reaction AlH3(N(CH3)3)* → AlH3* + N(CH3)3* on Al/Ir-terminated IrAl(110) precovered with 2.9 CH2CHCH2 per nm², 1.02 nm² cell by optB88-vdW//rev-vdW-DF2 (remark: the same calculation in rev-vdW-DF2 missed its lab check on clean surfaces' barriers; a bond is so stretched that an adsorbate may be little more than its pieces; the barrier may be far too high, as the path may not begin at the reactant's lowest pose; only an estimate, as no saddle converged) → Ea from the adsorbed reactant 0.70 eV
reaction Ru(Me-amd)2(CO)2* → Ru(CH3NC(CH3)NCH2)(Me-amd)(CO)2* + H* on Ru(0001) precovered with 1.3 Me-amd per nm², 1.59 nm² cell, Me-amd: N,N'-dimethylacetamidinate by RPBE//rev-vdW-DF2 (remark: the search may have missed a lower arrangement of the layer) → Ea from the adsorbed reactant 0.48 eV, transition-state energy referenced to the vapor-phase reactant 0.43 eV
*CoH(PF₃)₄ decomposition to *CoH(PF₃)₃ + *PF₃ over the Si-terminated (111) facet of CoSi₂ already covered by 5.4 Cl adatoms per nm², 1.49 nm² cell by optB88-vdW//rev-vdW-DF2 (remark: the same calculation in rev-vdW-DF2 missed its lab check on clean surfaces' barriers; the barrier may be too high, as the path starts above the reactants' lowest state; only an estimate, as no saddle converged) → Ea from the adsorbed reactant 1.93 eV, transition-state energy referenced to the vapor-phase reactant 0.91 eV, ΔEa,app (covered − clean), with gas-phase reference states 0.11 eV
SiBrCl* dissociation to SiBr* and Cl* on Mo/Si-terminated t-MoSi₂(110) by optB88-vdW//rev-vdW-DF2 (remark: the same calculation in rev-vdW-DF2 missed its lab check; the saddle is mainly another motion than the bond's breaking) → Ea from the adsorbed reactant 0.20 eV
the reaction HCOOH* → HCOO* + H* on Mo(110) precovered with 4.5 N(CH3)2 per nm², 1.12 nm² cell by RPBE//rev-vdW-DF2 (remark: the layer rearranges into a higher form than its reference, and a lower one may exist; the barrier may be too high, as the path starts above the reactants' lowest state; the reactant is unbound in this method, so this means little) → Ea from the adsorbed reactant 0.26 eV
reaction Al(C2H5)2(Cp)* → Al(C2H5)(Cp)* + C₂H₅* on Al/Ru-terminated RuAl(110) by optB88-vdW//rev-vdW-DF2 (remark: the same calculation in rev-vdW-DF2 missed its lab check; an adsorbate's ring lies on the surface, and has nearly left its metal) → Ea from the adsorbed reactant 0.08 eV
reaction Cu(dmap)2* → Cu(CH3N(CH3)CH2CH(CH2)O)(dmap)* + H* on Al-terminated θ-CuAl2(001) precovered with 16.4 H per nm², 1.83 nm² cell, dmap: 1-dimethylamino-2-propoxide by r2SCAN+rVV10//rev-vdW-DF2 (remark: the same calculation in rev-vdW-DF2 missed its lab check on clean surfaces' barriers; the surface itself rearranges; a bond is so stretched that an adsorbate may be little more than its pieces; the layer rearranges into a higher form than its reference, and a lower one may exist; an adsorbed state may be short-lived; it may split as it lands; the barrier may be far too high, as the path may not begin at the reactant's lowest pose; may include a further rebuilding of the surface) → Ea from the adsorbed reactant 3.79 eV
reaction Al(iPr-amd)(CH3)2* → Al(CH3)2* + iPr-amd* on Al/Cu-terminated η2-CuAl(001) (axes b < c < a), iPr-amd: N,N'-diisopropylacetamidinate by r2SCAN+rVV10//rev-vdW-DF2 (remark: the same calculation in rev-vdW-DF2 missed its lab check) → Ea from the adsorbed reactant 0.04 eV, transition-state energy referenced to the vapor-phase reactant -1.27 eV
SiH₃N(CH₃)₂* dissociating to SiH₂N(CH₃)₂* + H* on Ni/Si-terminated NiSi(111) at 1.9 Me-amd/nm², 1.54 nm² cell, Me-amd: N,N'-dimethylacetamidinate by rev-vdW-DF2 (remark: this method missed its lab check on clean surfaces' barriers; the layer rearranges into a higher form than its reference, and a lower one may exist; an adsorbed state may be short-lived; the search may have missed a lower arrangement of the layer) → Ea from the adsorbed reactant 0.34 eV
N₂O* → NO* + N* on Rh(111) already carrying 3.0 × 10¹⁴ CH₂CHCH₂/cm², 1.01 nm² cell by RPBE//rev-vdW-DF2 (remark: the reactant is unbound in this method, so this means little) → Ea from the adsorbed reactant 0.37 eV
reaction Ir(C2H4)2(acac)* → Ir(CH3C(O)CC(CH3)O)(C2H4)2* + H* on Ir(211) precovered with 7.7 NH per nm², 1.82 nm² cell, acac: acetylacetonate by optB88-vdW//rev-vdW-DF2 (remark: the same calculation in rev-vdW-DF2 missed its lab check on clean surfaces' barriers; the barrier may be far too high, as the path may not begin at the reactant's lowest pose) → Ea from the adsorbed reactant 2.07 eV, transition-state energy referenced to the vapor-phase reactant 0.39 eV
formation of CoCl* and Cl* from CoCl₂* on the Co/Si-terminated CoSi(100) slab with N(CH₃)₂ preadsorbed at a surface density of 3.4 nm⁻², 1.17 nm² cell by optB88-vdW//rev-vdW-DF2 (remark: the same calculation in rev-vdW-DF2 missed its lab check on clean surfaces' barriers) → Ea from the adsorbed reactant 0.37 eV, ETS − E(separately adsorbed products) 1.05 eV, transition-state energy referenced to the vapor-phase reactant -2.91 eV, ΔEa,app (covered − clean), with gas-phase reference states 0.31 eV
Cl loss from MoO₂Cl₂* to give MoO₂Cl* and Cl* on the Si-terminated (110) facet of Mo₃Si already carrying 17.7 Mo adatoms per nm², 1.35 nm² cell by r2SCAN+rVV10//rev-vdW-DF2 (remark: the same calculation in rev-vdW-DF2 missed its lab check on clean surfaces' barriers; an adsorbed state may be short-lived; it may split as it lands) → Ea from the adsorbed reactant 0.06 eV
CH₃CHCH₃(ads) → CH₃CHCH₂(ads) + H(ads) on Ti₅Si₃(0001) with mixed Si/Ti termination by r2SCAN+rVV10//rev-vdW-DF2 (remark: the same calculation in rev-vdW-DF2 missed its lab check; run without spin, with rev-vdW-DF2's change with spin added; the program warned about an electronic state; the barrier may be too low, as DFT didn't follow the whole path) → Ea from the adsorbed reactant 0.87 eV
step with initial state cyclo[CCCHCH₂CHCCHCH]* and final state CCHCH₂CHCCHCHC* on Pt (111) by optB88-vdW//rev-vdW-DF2 (remark: the same calculation in rev-vdW-DF2 missed its lab check) → Ea from the adsorbed reactant 0.99 eV
reaction Ni(tmeda)Cl2* → Ni(CH3N(CH3)CH2CHN(CH3)CH3)Cl2* + H* on Al/Ni-terminated NiAl(110) precovered with 3.0 CH3CH(CH2)CH3 per nm², 1.64 nm² cell, tmeda: tetramethylethylenediamine by rev-vdW-DF2 (remark: this method missed its lab check on clean surfaces' barriers; the layer rearranges into a higher form than its reference, and a lower one may exist) → Ea from the adsorbed reactant 2.48 eV, transition-state energy referenced to the vapor-phase reactant 1.24 eV, ΔEa,app (covered − clean), with gas-phase reference states 0.69 eV
TaF* → Ta* + F* elementary step on the (101̄2) facet of TaSi₂ (Si termination, 2.6 SiCl/nm² precoverage), 1.53 nm² cell by r2SCAN+rVV10//rev-vdW-DF2 (remark: the same calculation in rev-vdW-DF2 missed its lab check on clean surfaces' barriers) → Ea from the adsorbed reactant 1.71 eV, ETS − E(separately adsorbed products) 0.20 eV, ΔEa,app (covered − clean), with gas-phase reference states -0.10 eV
the reaction CHNH2* → NH2* + CH* on Al-terminated D023-ZrAl3(110) by r2SCAN+rVV10//rev-vdW-DF2 (remark: the same calculation in rev-vdW-DF2 missed its lab check) → Ea from the adsorbed reactant 0.78 eV
reaction cyclo[CCCHCHCHCH]* → CCHCHCHCHC* on Si/Ti-terminated C54-TiSi2(131) (axes a < b < c) by RPBE//rev-vdW-DF2 (remark: a much lower path may exist) → Ea from the adsorbed reactant 1.43 eV
Hf(NH₃)I₂(ads) → Hf(NH₂)I₂(ads) + H(ads) on HfN(100) with mixed Hf/N termination by rev-vdW-DF2 (remark: this method missed its lab check; the barrier may be too low, as DFT didn't follow the whole path) → Ea from the adsorbed reactant 0.62 eV
the reaction ScBr2* → ScBr* + Br* on Sc/Si-terminated ScSi(010) (axes c < a < b) by optB88-vdW//rev-vdW-DF2 (remark: the same calculation in rev-vdW-DF2 missed its lab check) → Ea from the adsorbed reactant 1.13 eV
WO(C₂H₅)F₃* → WOF₃* + C₂H₅* on W(110) by r2SCAN+rVV10//rev-vdW-DF2 (remark: the same calculation in rev-vdW-DF2 missed its lab check) → Ea from the adsorbed reactant 0.68 eV